Computed values

When an O atom (bonded to 4 In; 2.67 Å from the defect) at interstitial H (charge -1; as H on metal; nearest metals In at 1.9 Å, In at 2.0 Å, Ga at 2.8 Å, Ga at 3.2 Å and In at 3.4 Å) in amorphous In-Ga oxide (In:Ga = 3:1) is calculated with r²SCAN (remark: not checked against measurements; a learned potential made the glass; usually not the lowest form at this charge; without the cell's charged background, about 0.2 eV higher per unit of positive charge; with the core hole its sign may differ), the initial-state ΔBE(O 1s) vs. the O mean in the defect-free film is -0.01 eV and the O 1s binding energy shift without final-state effects, relative to the same atom in the absence of the defect is -0.14 eV. When the reaction Si-N + H2 → Si-H + H-N of one molecule with one Si-N bond in glassy Si3N4 (attack at the Si of one SiN4 unit, 1.75 Å bond taken as typical, leaving N shared by 3 Si at 113° and 123° to this bond) is calculated with r²SCAN on r²SCAN+rVV10 geometries (remark: not checked against measurements; a learned potential made the glass), the pre-reactive complex energy relative to the separated reactants (free molecule and empty glass) is 1.07 eV. When a recoiling Si atom in SiC in P63mc (4H polytype, on one of the polytype's inequivalent sites, bonded to 4 C, 192-atom cell at 0 K, kicked about 3° off the line of one of its bonds, away from that neighbour, 69° from pointing at a bonded neighbour, 69° from the c axis, on a line that passes 1.6 Å from the C atom 3.2 Å ahead) is calculated with r²SCAN molecular dynamics, the max. PKA displacement (E_PKA = 11.9 eV) is 1.69 angstrom, the max. PKA displacement (E_PKA = 14.3 eV) is 1.90 angstrom, the max. PKA displacement (E_PKA = 17.2 eV) is 2.15 angstrom, the max. PKA displacement (E_PKA = 20.6 eV) is 2.47 angstrom, the max. PKA displacement (E_PKA = 22.6 eV) is 2.70 angstrom and the max. PKA displacement (E_PKA = 24.8 eV) is 3.93 angstrom. We ran rev-vdW-DF2 on the reaction Al(CH3CH(CH2)CH3)2(Cp)* → Al(CH3CH(CH2)CH3)2* + (Cp)* on Al-terminated θ-CuAl2(001) (remark: this method puts whole depositions too far uphill) and found that its ΔrE for separately adsorbed species is -0.34 eV. When the reaction Ni(NO)* → Ni* + NO* on Ni-terminated δ-Ni2Si(100) (axes b < a < c) is calculated with harmonic transition-state theory on rev-vdW-DF2 (remark: this method missed its lab check on barriers; an earlier saddle may be higher), the log10 k_fwd (s⁻¹) at 200 °C is 7.7, the log10 k_fwd (s⁻¹) at 300 °C is 8.4, the log10 k_fwd (s⁻¹) at 400 °C is 8.9 and the log10 of the reverse rate constant in s⁻¹ at 300 °C, per site at unit coverages is 9.5. When a Ga atom (bonded to 4 O; 3.38 Å from the defect) at an O vacancy holding one H (charge -1; as H on metal; the missing O was bonded to 1 In, 2 Ga and 1 Zn; nearest metals Ga at 2.0 Å, Zn at 2.0 Å, Ga at 2.2 Å, In at 2.4 Å and Zn at 3.3 Å) in amorphous InGaZnO4 is calculated with LAK on r²SCAN geometries (remark: such values missed their lab check; a learned potential made the glass; it may ionize in a larger cell; metals trap two of the electrons, and in HSE06 such forms are almost never as stable as charge +1), the ⁷¹Ga NMR quadrupolar coupling parameter C_Q is -16.8 MHz. We ran optB88-vdW//rev-vdW-DF2 on dissociation of adsorbed N(CH3)2 into CH3NCH2* and H* on Si-terminated CoSi2(111) (remark: not checked against measurements) and found that its ΔrE for separately adsorbed species is 0.34 eV. When an O atom (bonded to 1 In and 2 Ga; 2.64 Å from the defect) at an O vacancy holding one H (charge +1; as H on metal; the missing O was bonded to 3 In and 1 Ga; nearest metals Ga at 1.9 Å, In at 2.2 Å, In at 2.5 Å, In at 2.8 Å and In at 3.2 Å) in amorphous In-Ga oxide (In:Ga = 1:1) is calculated with HSE06 on r²SCAN geometries (remark: such values missed their lab check; a learned potential made the glass), the ¹⁷O quadrupole coupling constant (C_Q) is 4.17 MHz. We ran r²SCAN+rVV10 on the reaction Cl* + H* → HCl(g) (recombinative desorption) at two neighbouring atoms of a step's edge (Ge-Cl and Ge-H) on otherwise H-terminated Si(001)-(2×1) with nonrebonded SB steps (slab model with a 4.73 nm² lateral cell) (remark: not checked against measurements; a state with two lone dangling bonds may have a lower, spin-polarized form; its electronic state is in doubt) and found that its reaction energy to the separated products is 2.40 eV and its desorption energy of the volatile product is 0.24 eV. We ran RPBE on r²SCAN geometries on Si substituting for N at the cation-centred (111) coherent twin boundary in TiN (titanium(III) nitride) in Fm-3m (remark: not checked against measurements) and found that its ΔE_seg (site adjacent to the fault plane, nearest position, negative = segregation favored) is -0.658 eV. When an O atom (bonded to 1 In and 2 Ga; 2.91 Å from the defect) at an O vacancy (charge +2; the missing O was bonded to 2 In and 2 Zn; nearest metals Zn at 2.3 Å, In at 2.5 Å, Zn at 2.6 Å, In at 3.1 Å and In at 3.3 Å) in a-In–Ga–Zn–O with cation ratio In:Ga:Zn = 4:2:3 is calculated with r²SCAN (remark: such values missed their lab check; a learned potential made the glass), the ¹⁷O quadrupole coupling constant (C_Q) is 6.62 MHz and the ηQ is 0.39. When W3CoB3 in Cmcm (relaxed using the r2SCAN functional, a the shortest axis and c the longest) is calculated with r²SCAN + SOC, the specific Sharvin conductance, (111) plane is 0.332 ×10¹⁵ S/m². When the removal of one surface atom as AuBr2(g) on initially clean Au(100) after adsorption of 11.9 Br atoms per nm² (periodic surface cell, 1.34 nm² in area) is calculated with rev-vdW-DF2//r²SCAN+rVV10 (remark: not checked against measurements; a rebuilt layer, which a real surface needn't reach; an upper bound), the removal energy at the easiest site found, with any ligands taken from the surface is 1.96 eV. When benzene adsorbed on bare W(110) (associative (non-dissociative) adsorption at 0.88 nm⁻²) is calculated with vdW-DF2, the shortest bond from adsorbate C to surface W is 2.33 angstrom. We ran r²SCAN+rVV10 on ClF3/m-ZrO2(-111) (clean surface) (associative (non-dissociative) adsorption at 0.75 nm⁻²) (remark: at best metastable, as a reacted form is lower in r2SCAN+rVV10) and found that its shortest bond from adsorbate F to surface Zr is 2.25 angstrom, its shortest bond from adsorbate Cl to surface O is 1.90 angstrom and its largest adsorption-induced change in Cl-F bond length is 0.191 angstrom. We ran r²SCAN on Pca2₁ ZrO2 with Lu on 6.25% and Nb on 6.25% of the cation sites (fully relaxed Zr28Lu2Nb2O64 supercell, one special quasi-random structure) (remark: not checked against measurements) and found that its calculated band-gap energy (counting any defect levels) is 3.6 eV. When an adsorbed CO layer on the Si-terminated (210) surface of HfSi (lattice constants b < c < a) (slab area 1.07 × 10⁻¹⁴ cm² per cell) is calculated with rev-vdW-DF2 (remark: not checked against measurements; a forced packing, past saturation), the mean adsorption energy (per adsorbate, negative for favorable adsorption) at a surface density of 15.0 nm⁻² is -0.66 eV. When the gas-phase dissociative electron attachment e⁻ + MnCpF → MnF⁻ + Cp is calculated with B2GP-PLYP-D3(BJ)//ωB97X-D3(BJ) (remark: not checked against measurements), the thermochemical threshold Eth(0 K) is 2.13 eV. When the gas-phase dissociation Ta(NEt)I3 → Ta(NEt)I2 + I is calculated with ωB97M-V//ωB97X-D3(BJ) (remark: not checked against measurements), the energy required to break the bond at T = 0 K is 3.33 eV. When an isolated pair of neutral Ni and Nb atoms (lowest electronic state found, relative to the separate atoms) is calculated with scalar-relativistic ωB97M-V (remark: not checked against measurements), the interaction energy at a separation of 2 Å is -1.203 eV. When the etch step *CuCl + *Cl → CuCl2(g) (the Cu is an adatom, and takes Cl from the terrace) on Cu(100) with 3.9×10¹⁴ cm⁻² Cl adsorbed on the terrace (periodic surface cell, 1.01 nm² in area) is calculated with rev-vdW-DF2//r²SCAN+rVV10 (remark: not checked against measurements; its electronic state is in doubt; the open-shell product is less sure), the reaction energy to the separated products is 3.16 eV and the energy to desorb the gaseous product is 3.29 eV. We ran r²SCAN on HSE06 geometries on a Mg-for-Zn substitution complexed with the Zn vacancy in wurtzite zinc monoxide in P6_3mc (charge -1, spin 1/2, about Cs symmetry, nucleus: O with 4 Zn at 1.96 to 1.99 Å, 3.01 Å from the atom with the most spin, mean of 2 alike) (remark: in a test radical the isotropic part was over 25% off the all-electron value) and found that its ¹⁷O A_iso is -4.25 MHz and its ¹⁷O anisotropic HFCC A_aniso (A∥ = A_iso + 2A_aniso) is -6.80 MHz. We ran DD-r²SCAN on Al on La's site next to F on O's site in hexagonal La2O3 in P-3m1 (in its lowest form at each charge) (remark: the supercell may bias an open shell's anisotropy; unreliable, as a carrier is only weakly bound; not checked against measurements) and found that its formation energy sensitivity to equibiaxial tensile strain in the (001) plane for the defect with charge 0, ∂E_form/∂ε is 167 meV/%, its lowest slope of formation energy vs. tensile strain among defect orientations, uniaxial stress along [100], charge 0 is 7 meV/% and its strain sensitivity of the defect formation energy under [100] uniaxial tensile stress, signed maximum over orientations (q = 0) is 55 meV/%. We ran r²SCAN+rVV10 on a free-standing (010) slab of monoclinic (P21/c) Hf0.5Zr0.5O2 with 6 cation layers (alternating Hf and Zr planes, 2 H2O adsorbed per 27 Å² cell on each surface) (remark: not checked against measurements) and found that its average bond length of 3-fold coordinated surface O is 2.11 angstrom, its average Bader charge of 3-fold coordinated surface O is -1.31 e, its mean surface M–(μ_1-OH) distance is 2.11 angstrom, its average Bader charge per surface OH with 1 cation neighbor is -0.69 e, its mean d(M–OH) for surface OH bonded to 2 cations is 2.14 angstrom and its mean Bader charge qB of surface OH species shared by 2 metal centres is -0.68 e. When NbOI2-structured monolayer NbOCl2 (in a form with no polar shift, on the polar form's lattice) is calculated with r²SCAN (remark: not checked against measurements), the energy difference ΔE (this structure minus the polar one) is 56.48 meV per 8-atom cell. We ran harmonic transition-state theory on RPBE//rev-vdW-DF2 on the surface reaction SiN(ads) → N(ads) + Si(ads) on Si-terminated C54-phase TiSi2(111) and found that its log10 k_fwd (s⁻¹) at 200 °C is 7.4, its log10 k_fwd (s⁻¹) at 300 °C is 8.3 and its log10 k_fwd (s⁻¹) at 400 °C is 9.0. We ran r²SCAN+rVV10 on the etch step *HfBr3 + HBr(g) → *HfBr3-Br + H (on 1 O) (HBr splitting its H-Br bond; once the site has reacted with 3 HBr) on clean a-HfO2 (periodic surface cell, 1.19 nm² in area) (remark: one patch of a glass that a learned potential made; the saddle covers only a later part of the step; the saddle may be that of another motion) and found that its ΔZPE from the path's initial state to the transition state is -0.01 eV and its zero-point energy correction to the transition-state energy, relative to the separated reactants is 0.11 eV. When a top Hf atom (originally bonded to 6 F) carrying 4 C2H5 (the surface has 4 F fewer) on HfF4(100) surface (periodic surface cell, 1.52 nm² in area) is calculated with r²SCAN+rVV10, the Bader atomic charge of Hf is 2.35 e, the combined Bader charge of the ligands is -2.07 e, the outward displacement Δz of the hafnium atom is 1.61 angstrom, the shortest Hf–surface bond length is 2.20 angstrom and the remaining back-bond count of the Hf atom to the surface is 2. We ran r²SCAN+rVV10 on SiMe3(NMe2) adsorbed on amorphous SiO2 with 4.1 F per nm² (coverage 0.69 per nm², intact) (remark: not checked against measurements; one small patch, and a learned potential made the glass; the surface is metastable, as it has a lower form) and found that its adsorption energy (negative if bound) is -0.66 eV. When the aqueous cleavage of the Si-N bond of Si(NH2)2-NH in the ring Si(NH2)2NH(SiH2NH) (a cluster model of silicon nitride) by water (associative mechanism, in pure water, 3 extra water molecules treated explicitly) is calculated with DLPNO-CCSD(T)/CBS//B3LYP-D4 plus ωB97M-V/SMD solvation (remark: this method missed its lab check; ωB97M-V's Si-N barriers are far below those from measured etch rates), the overall free-energy barrier ΔG‡ (25 °C, largest climb from the reactants or any earlier minimum) is 83.3 kJ mol⁻¹ and the common logarithm of the transition-state theory (TST) rate per bond per second in pure water at 25 °C is -1.8. When the gas-phase dissociative electron attachment e⁻ + InEt2(hmds) → InEt2 + hmds⁻ (hmds: bis(trimethylsilyl)amido) is calculated with ωB97M-V//ωB97X-D3(BJ) (remark: not checked against measurements), the thermochemical threshold Eth(0 K) is 1.10 eV. When a S-for-O substitution in C-type scandium sesquioxide is calculated with HSE06 (remark: the host's gap may be too narrow), the (4+/2+) transition level above the valence band is 1.58 eV, the (4+/2+) transition level below the conduction band is 4.13 eV, the (2+/0) transition level above the valence band is 2.04 eV and the (2+/0) transition level below the conduction band is 3.68 eV.